Simulation summary

Q: What does PBEsol on rescaled r²SCAN geometries give for interstitial Cl in HfC (space group Fm-3m) (most stable site, Cl taken from Cl2 gas) (remark: not checked against measurements)?
A: The solution energy (without zero-point energy) is 4.24 eV and the solution energy (with zero-point energy from r2SCAN) is 4.28 eV.

Q: What does r²SCAN on HSE06 geometries give for a Pt-on-Ga substitution in wurtzite GaN (charge +2, spin 1/2, about Cs symmetry, nucleus: Pt with 4 N at 1.96 to 1.98 Å, part of the defect and with the most spin) (remark: transition-metal guests' couplings missed their lab check; the orbital term is left out, and may be large; in a test radical the isotropic part was over 25% off the all-electron value)?
A: The axial ¹⁹⁵Pt hyperfine coupling b (A∥ = a + 2b) is 242 MHz.

Task: estimate the harmonic transition-state theory on rev-vdW-DF2 result for the reaction Mo(CH2CHCH2)Cp(CO)2* → Mo(CH2CCH2)Cp(CO)2* + H* on Mo(321) precovered with 1.8 (Cp) per nm² (1.67 nm² surface supercell) (remark: this method missed its lab check on clean surfaces' barriers; an adsorbate's ring lies on the surface, and has nearly left its metal; it may split as it lands; may be too fast, as any rise to the separated fragments isn't counted).
Answer: log10 of the forward rate constant in s⁻¹ (200 °C) 2.0, log10 of the forward rate constant in s⁻¹ (300 °C) 4.1 and log10 of the forward rate constant in s⁻¹ (400 °C) 5.5

Q: What does RPBE//r²SCAN+rVV10 give for the ligand transfer O* + SOF2 → O-SOF* + F*, which hands F to a top In atom (originally bonded to 5 O) on bare bixbyite In2O3(111) surface (surface unit cell of 1.78 nm²) (remark: not checked against measurements; a halogen has also taken the site of a surface O)?
A: The reaction energy (from the separated reactants to the product, at the best site found) is -0.94 eV.

Task: estimate the r²SCAN+rVV10 result for a single H adatom on bare RuO2(110) (remark: not checked against measurements; the slab's magnetism may be an artefact).
Answer: adsorption energy from the free atom (negative if bound) -3.511 eV

Task: estimate the r²SCAN on HSE06 geometries result for a Nb–Sc defect pair (Nb_Hf–Sc_Hf) in monoclinic HfO2 (charge +1, spin 1/2, about C1 symmetry, nucleus: O with 3 Hf at 2.05 to 2.20 Å, 2.61 Å from the atom with the most spin) (remark: in a test radical the isotropic part was over 25% off the all-electron value).
Answer: isotropic ¹⁷O hyperfine coupling a -20.3 MHz and axial ¹⁷O hyperfine coupling b (A∥ = a + 2b) -16.9 MHz

Task: estimate the r2SCAN result for an O atom (bonded to 1 In, 1 Ga and 1 Zn; to 1 In, 2 Ga and 1 Zn without the defect; 3.39 Å from the defect) at interstitial H (charge -1; as H on metal; nearest metals Ga at 1.5 Å, Zn at 2.3 Å, Ga at 3.1 Å, Ga at 3.2 Å and Ga at 3.2 Å) in amorphous mixed oxide of indium, gallium and zinc in the atomic proportions 1:2:1 (remark: such values missed their lab check; a learned potential made the glass; usually not the lowest form at this charge).
Answer: quadrupole coupling C_Q of ¹⁷O 4.93 MHz and field-gradient asymmetry η 0.52

Q: What does binary-encounter-Bethe (BEB) theory on G0W0 levels//ωB97X-D3(BJ) give for gaseous YMe2 (name: dimethylyttrium) (remark: not checked against measurements)?
A: The total electron-impact ionization cross section at 50 eV is 13.2 Å², the total electron-impact ionization cross section at 70 eV is 13.3 Å², the total electron-impact ionization cross section at 100 eV is 12.4 Å², the total electron-impact ionization cross section at 200 eV is 9.36 Å², the total electron-impact ionization cross section at 500 eV is 5.30 Å² and the total electron-impact ionization cross section at 1000 eV is 3.17 Å².

Q: What does r²SCAN with HSE06 band edges give for As on Mg's site in MgZn3Se4 (space group P-43m) (an ordered alloy, in the growth that favours it most, with chemical potentials relative to the elements of -0.01 eV for As and -2.72 eV for Mg) (remark: not checked against measurements)?
A: The formation energy with Fermi level in mid gap is 1.31 eV.

Task: estimate the r2SCAN result for a vacancy–H defect pair (V_Si–H_i) in zircon-type ZrSiO4 (charge -3, atom: O with 1 H at 0.98 Å and 2 Zr at 2.05 to 2.18 Å, 1.0 Å from the defect).
Answer: Bader charge of O (ground state) -1.33 e and change in the Bader charge of O (from the perfect crystal) 0.15 e

Task: estimate the r2SCAN result for a Zn atom (bonded to 4 O; 1.84 Å from the defect) at an O vacancy (charge +2; the missing O was bonded to 4 Zn; nearest metals Zn at 1.8 Å, Zn at 2.1 Å, Zn at 2.4 Å, Zn at 2.5 Å and Ga at 3.0 Å) in amorphous Ga-Zn oxide (Ga:Zn = 1:1) (remark: not checked against measurements; a learned potential made the glass; without the cell's charged background, about 0.2 eV higher per unit of positive charge; with the core hole its sign may differ).
Answer: initial-state Zn 1s binding-energy shift (relative to its element's mean in the defect-free film) 0.45 eV and initial-state Zn 1s binding-energy shift (relative to the same atom without the defect) 0.20 eV

Task: estimate the HSE06 result for an O vacancy with added N near the interface of amorphous SiO2 on amorphous InGaZnO4 (model 2) (2.3 Å into the amorphous InGaZnO4 from interface 1) (remark: one site in one model; shallow levels aren't counted; the defect moves or rebonds away from this site; includes a wider rearrangement of the stack; a more oxidized form may be more stable).
Answer: stable charge with the Fermi level at the VBM of amorphous InGaZnO4 5 e

Task: estimate the DD-PBE0 on HSE06 geometries result for a Rh interstitial defect in 4H-SiC (4H polytype, charge +1, spin 1, about C3v symmetry, nucleus: Si with 4 C at 1.88 to 1.89 Å, 3.78 Å from the atom with the most spin, mean of 3 alike) (remark: the ground state is unsure; the isotropic part lacks core polarization).
Answer: isotropic ²⁹Si hyperfine coupling a -12.6 MHz and axial ²⁹Si hyperfine coupling b (A∥ = a + 2b) -1.09 MHz

Task: estimate the r²SCAN with HSE06 band edges result for a W interstitial defect in luzonite Ga3AlAs4 (ordered alloy, under the most favorable growth conditions for the defect, Δμ_W = 0 eV relative to the elemental phase) (remark: a lower state may be missing; not checked against measurements).
Answer: formation energy with Fermi level at valence band top (charge +2) 3.54 eV, formation energy with Fermi level at valence band top (charge +1) 3.96 eV, formation energy with Fermi level at valence band top (charge 0) 4.84 eV and formation energy with Fermi level in mid gap 4.79 eV

Q: What does transition-state theory with Eckart tunneling on r²SCAN-D4//ωB97X-D3(BJ) give for the gas-phase protolysis HfCl4 + HBr → HfBrCl3 + HCl (remark: the same calculation in ωB97M-V missed its lab check on rates)?
A: The log10 of the rate constant in cm³ molecule⁻¹ s⁻¹ (100 °C, high-pressure limit) is -14.5, the log10 of the rate constant in cm³ molecule⁻¹ s⁻¹ (200 °C, high-pressure limit) is -14.1, the log10 of the rate constant in cm³ molecule⁻¹ s⁻¹ (300 °C, high-pressure limit) is -13.8 and the log10 of the rate constant in cm³ molecule⁻¹ s⁻¹ (400 °C, high-pressure limit) is -13.6.

Task: estimate the transition-state theory on PBEsol with r²SCAN+rVV10's prefactor result for a lone Ag ad-atom on Re(0001) (remark: the same calculation in r2SCAN+rVV10 missed its lab check on barriers; only a scale, as the barrier is under 3 kT).
Answer: rate per path of hopping in the easiest direction (250 °C) 8.7e+10 s⁻¹ and rate per path of hopping in the easiest direction (400 °C) 1.6e+11 s⁻¹

Q: What does r²SCAN on r²SCAN+rVV10 geometries give for a C atom (bonded to 2 F and C; one of 2 alike) of intact adsorbed hexafluorobutadiene on bare TiO2 anatase (101) surface (areal coverage of 0.86 per square nanometer) (remark: at best metastable, as a reacted form is lower; less sure, as electrons probably drifted into a level that the hole pulls down)?
A: The Bader charge of C (with the core hole, counting its charge) is 0.34 e and the adsorbate's gain of Bader electrons with the core hole (which overstates the charge transfer) is 0.11.

Q: What does LAK with a full core hole on r²SCAN geometries give for an O atom (neighbours Zn at 1.98 Å (which has 4 O), Zn at 2.00 Å (5 O), Zn at 2.08 Å (4 O), In at 2.18 Å (5 O); 2.71 Å from the defect) at an O vacancy (charge +2; the missing O was bonded to 2 In and 1 Zn; nearest metals Zn at 2.3 Å, In at 2.3 Å, In at 2.8 Å, In at 3.1 Å and In at 3.2 Å) in amorphous mixed oxide of indium, gallium and zinc in the atomic proportions 2:1:3 (remark: such values missed their lab check; a learned potential made the glass)?
A: The shift of the onset of the O K-edge absorption (relative to the same atom without the defect) is -0.35 eV and the shift of the centroid of the O K-edge absorption (relative to the same atom without the defect) is 0.13 eV.

Task: estimate the rev-vdW-DF2 result for an ordered monolayer of the phosphonic acid C8H19O3P (R-PO(OH)2 → RPO3* + H2, R = octyl) on bare Rh(111) (3.22 molecules per nm², 1 per cell) (remark: not checked against measurements).
Answer: reaction energy per molecule (from the uncoated surface and the gas, negative if favourable) -1.37 eV, reaction energy per area (from the uncoated surface and the gas, negative if favourable) -4.4 eV/nm² and work function of the uncoated surface 5.46 eV

Q: What does DD-r²SCAN give for a W–O defect pair (W_In–O_i) in Ga1 In1 O4 Zn1 (space group P2/m, No. 10) (cation-ordered model, 6-fold O-coordinated In site, mean neighbour distance 2.19 Å, spin moment 0 μB at charge +3 and 1 μB at charge +2, higher-energy local minimum at charge +2) (remark: one charge is never the lowest (negative U))?
A: The transition level above valence band (+3/+2) is 2.61 eV and the transition level below conduction band (+3/+2) is 1.48 eV.

Q: What does DD-PBE0 give for an O vacancy holding one H in amorphous In-Ga-Zn oxide (In:Ga:Zn = 1:1:4) (remark: a learned potential made the glass; not checked against measurements)?
A: The standard deviation over sites of the lowest single-hop barrier (charge +1, from H on metal to a hydroxyl) is 0.24 eV.

Q: What does LAK ΔSCF on r²SCAN geometries give for an O atom (neighbours Zn at 1.97 Å (which has 4 O), In at 2.09 Å (4 O), In at 2.16 Å (6 O), Zn at 2.23 Å (4 O); 2.84 Å from the defect) at an O vacancy (charge 0; the missing O was bonded to 3 In; nearest metals In at 2.0 Å, In at 2.3 Å, In at 2.6 Å, Zn at 3.2 Å and Zn at 3.3 Å) in a-InZnO (In:Zn = 1:1) (remark: not checked against measurements; a learned potential made the glass; it may ionize in a larger cell)?
A: The core-level O 1s binding-energy shift (relative to its element's mean in the defect-free film) is 0.06 eV.

Task: estimate the PBEsol on r²SCAN geometries result for an Nb atom dissolved interstitially in amorphous Ta50N32O18 (starting positions at the largest voids, after relaxation, mean over sites) (remark: not checked against measurements; a learned potential made the glass; the glass settled further at some sites).
Answer: solution energy (against bulk Nb) 0.11 eV

Task: estimate the HSE06 on r²SCAN geometries result for substitutional O on the N site at a pure-edge threading dislocation (b = a) in Al1 N1 (space group P6_3mc, No. 186) (Burgers vector 1/3⟨11-20⟩, line along [0001], glide plane (1-100), core structure: 4 ring, one defect per 10.0 Å of line) (remark: the same calculation in r2SCAN missed its lab check in Si; the clean core has a lower form, which was corrected for).
Answer: binding energy to the dislocation (positive if they attract, charge +1) 1.33 eV